Task: estimate the r²SCAN result for SrPt2Cd4 (space group P42/mnm).
Answer: first-neighbor distance r(Pt–Cd) 2.77 Å and first-neighbor distance r(Sr–Pt) 3.29 Å

Task: estimate the r2SCAN+rVV10 result for Y5Ge2Bi2 (space group Cmce).
Answer: first-neighbor distance r(Y–Ge) 2.91 Å and first-neighbor distance r(Y–Bi) 3.13 Å

Task: estimate the r²SCAN result for Sc3TaMn8 (space group P1).
Answer: shortest Mn–Mn distance 2.50 Å, first-neighbor distance r(Ta–Mn) 2.88 Å and first-neighbor distance r(Sc–Mn) 2.90 Å

Q: What does r²SCAN give for Ti12AuSn3 (space group Pmmm)?
A: The shortest Ti–Ti distance is 2.46 Å, the first-neighbor distance r(Ti–Au) is 2.83 Å and the first-neighbor distance r(Ti–Sn) is 2.91 Å.